Computed values

formula  symmetry  system  functional  distance from the Pd atom to its nearest neighbour, As (charge +2) [Å]  distance from the Pd atom to its nearest neighbour, As (charge +1) [Å]  distance from the Pd atom to its nearest neighbour, As (charge 0) [Å]
As₂Se₃  C2/m, No. 12  interstitial Pd  DD-RSH-CAM  2.43  2.48  2.42